- Zn5In2Te8 (space group C2), temperature: 900, bands: hse06, carriers: electrons, doping: 19: AMSET without the carriers' screening of phonons (r2SCAN's bands fitted to HSE06's, with spin-orbit coupling) Fröhlich scattering fraction for electrons in the impurity-free crystal at 900 K 88 %, polar optical phonon scattering rate of electrons in the pure crystal at 900 K 133.7 per ps, σ (AMSET, ne = 10¹⁹ cm⁻³, T = 900 K) 34 S/cm, AMSET-predicted Seebeck coefficient α at 900 K for 10¹⁹ cm⁻³ electron doping -359 μV/K
- rock-salt CaPo: AMSET without the carriers' screening of phonons (r2SCAN's bands fitted to HSE06's, with spin-orbit coupling) Fröhlich scattering fraction for electrons in the impurity-free crystal at 900 K 97 %, ratio of the maximum n-type power factor along the best axis to the worst-axis power factor at the same carrier concentration (AMSET, 900 K) 1.0, n-type PF_max at 900 K (AMSET, best axis) 16.8 μW/(cm K²), σ (AMSET, ne = 10¹⁹ cm⁻³, T = 900 K) 24 S/cm, μe (n = 10¹⁹ cm⁻³, 900 K, AMSET) 15 cm²/Vs